Compound & Case & Functional & Remark & Result \\
\hline
HfSiO$_4$ in the amorphous state & one H2 molecule, static structure, most stable location in one simulation box, center-to-nearest-atom distance in undisturbed glass: 2.73 Å, shortest contact: H···O 2.54 Å & r2SCAN+rVV10 & a learned potential made the glass & highest harmonic normal-mode frequency of the gas species with the glass network fixed 4270 1/cm; harmonic wavenumber ν̃ of the 2nd highest guest mode in a rigid glass matrix 510 1/cm; 3rd largest harmonic wavenumber of the guest species with the host immobilized 280 1/cm; 4th largest harmonic wavenumber of the guest species with the host immobilized 250 1/cm; 5th largest harmonic wavenumber of the guest species with the host immobilized 210 1/cm \\
one added water molecule (whole or as two hydroxyls) in amorphous In-Ga oxide (In:Ga = 1:1) & at a site beside a void where it rests at charge 0 as two hydroxyls, with O bonded to In at 2.13 Å, In at 2.21 Å, and O bonded to In at 2.13 Å, In at 2.14 Å, Fermi level at the conduction band minimum, against water vapour & HSE06 (relaxed in HSE06) & a learned potential made the glass; not checked against measurements, and a related check on crystals missed; without dispersion; one site in one model & energy required to form the defect in charge state 0 -0.68 eV \\
the gas-phase dissociation Rh(PF3)3⁺ → Rh(PF3)2 + PF3⁺ & - & ωB97M-V//ωB97X-D3(BJ) & not checked against measurements & ΔE$_{diss}$(0 K) 5.36 eV \\
the reaction cyclo[C(CCH)CCHCHCHCH]* → cyclo[C(C)CCHCHCHCH]* + CH* on Mo(110) & - & harmonic transition-state theory on optB88-vdW//rev-vdW-DF2 & the same calculation in rev-vdW-DF2 missed its lab check on barriers & log₁₀ of the forward rate constant k$_f$ (s⁻¹) at 200 °C 1.8; log₁₀ of the forward rate constant k$_f$ (s⁻¹) at 300 °C 3.8; log₁₀ of the forward rate constant k$_f$ (s⁻¹) at 400 °C 5.2; 300 °C reverse rate constant per site at unit coverages, log10(k/s⁻¹) 2.4 \\
amorphous In-Ga oxide (In:Ga = 3:1) & Ga atom (bonded to 5 O at 1.87 to 2.26 Å), defect-free, quenched sample 1 & LAK on r2SCAN geometries & such values missed their lab check; a learned potential made the glass & ⁷¹Ga quadrupolar coupling constant C_Q -7.3 MHz \\
zinc-blende AlAs & $\mathrm{O_{As}}$–$\mathrm{C_{As}}$ center, global-minimum configuration found for each charge state & HSE & the pair may not be bound; not checked against measurements & algebraically smallest eigenvalue of P$_{ij}$, the elastic dipole tensor, in the -2 charge state with E$_F$ at the valence-band edge (positive if the crystal expands) -31.2 eV; intermediate principal component of the defect elastic dipole in charge state -2, Fermi energy at the valence-band maximum, positive for a defect that expands the host -28.1 eV; largest elastic dipole eigenvalue at charge -2, Fermi energy at the valence-band maximum (positive if the lattice expands) -15.1 eV \\
non-crystalline Ga-Zn oxide of metal composition Ga:Zn = 2:1 & H on metal at an O vacancy holding two H (charge 0) & LAK on r2SCAN geometries & such values missed their lab check, which had only other elements; a learned potential made the glass & ²H C_Q magnitude (mean of 4 sites) 0.087 MHz; lower end of the range of ²H C_Q magnitudes at 4 sites 0.074 MHz; max abs(C_Q) for ²H over 4 sites 0.100 MHz; site-to-site variation in the absolute ²H quadrupole coupling constant C_Q (1σ, 4 sites) 0.012 MHz \\
amorphous In-Ga-Zn oxide (In:Ga:Zn = 1:3:2) & O atom (neighbours Ga at 1.81 Å (which has 4 O), Zn at 1.93 Å (4 O), In at 2.09 Å (5 O)), defect-free, quenched sample 4, 1 eV broadening, energy scale calibrated to ZnO's measured peak & r2SCAN with a full core hole & not checked against measurements; a learned potential made the glass & peak absorption cross section at the oxygen K edge (1st peak out of 4) 1.04 Mb; O K-edge absorption cross section at the 2nd of 4 peaks 0.60 Mb; O K-edge XANES intensity at the top of peak 3 of 4 (as a cross section) 0.50 Mb; σ$_{abs}$ at the 4th of 4 O K-edge maxima 0.45 Mb \\
amorphous Al2O3 with 7.2 OH per nm² & reaction O-H* + Hf(MeCp)2Me(OMe) → O-Hf(MeCp)2(OMe)* + CH4 (Hf(MeCp)2Me(OMe) = methoxo(methyl)bis(methylcyclopentadienyl)hafnium), 2.22 nm² cell, gas at 10 Pa & transition-state theory on rev-vdW-DF2//r2SCAN+rVV10 & this method missed its lab check on sticking probabilities; includes a rearrangement of the surface; one patch of a glass that a learned potential made; the slab has a lower form & log10 of the site-normalized net reaction rate in s⁻¹ at 150 °C, with competing channels neglected 0.8; log10 of the site-normalized net reaction rate in s⁻¹ at 250 °C, with competing channels neglected -0.4; log10 of the site-normalized net reaction rate in s⁻¹ at 350 °C, with competing channels neglected -1.2; log10 of the site-normalized net reaction rate in s⁻¹ at 450 °C, with competing channels neglected -1.8 \\
SiHN(CH$_3$)$_2$(ads) → N(CH$_3$)$_2$(ads) + SiH(ads) on C54-phase TiSi$_2$(111) with Si termination & - & optB88-vdW//rev-vdW-DF2 & not checked against measurements & energy of reaction with all species adsorbed separately 0.11 eV \\
brookite TiO2 with 3 Sn for Ti in 8 formula units & one quasi-random cell, stress-free, space group P1 & r2SCAN+rVV10 & not checked against measurements; the brookite cell's phonons weren't tested & mean distance between titanium and its coordinating neighbours 1.954 Å; effective coordination number of Ti 5.8; mean distance between tin and its coordinating neighbours 2.045 Å; effective coordination number of Sn 6 \\
Hf$_2$Si$_2$O$_5$N$_2$ in the amorphous state & reaction Si-N + H2O → Si-OH + H-N of one molecule with one Si-N bond, cleavage of one typical 1.69 Å bond between the attacked Si (bonded to 2 O, 2 N) and N (bonded to 3 Si, at 120° and 151° to the cleaved bond) & r2SCAN on r2SCAN+rVV10 geometries & barely checked against measurements; a learned potential made the glass; other bonds change too; probably about 0.2 eV too low, to judge by coupled cluster on molecules; the search is unsure in glasses with a metal; the attacked bond doesn't fully break & TS energy (relative to the isolated molecule and bare glass) 1.77 eV \\